B3LYP-D4/C-PCM run on water-induced Si–Ge bond scission in aqueous SiH(GeH₃)(SiH₃)-GeH₃ (a molecular model of SiGe), neat H₂O, associative path, 3 added explicit H₂O (remark: this method missed its lab check; rough, as its top isn't a saddle; ωB97M-V's barriers for Ge and SiGe are far above those from measured etch rates) finished: Gibbs energy rise at 25 °C (between the two points that set ωB97M-V's barrier) = 130.5 kJ/mol
HISS run on diamond (carbon), substitutional Cu dopant, total spin moment of 2 μB in the +1 charge state and 3 μB in the 0 charge state (remark: the spin is unsure) finished: mass-weighted displacement ΔQ between the charge states (+1/0) = 0.92 amu^½ Å, largest displacement of an atom between the charge states (+1/0) = 0.10 Å